DFT results

formula; space group; method; heat of formation [eV/atom]
BaTe2O7; C2/c; DFT (r2SCAN); -1.57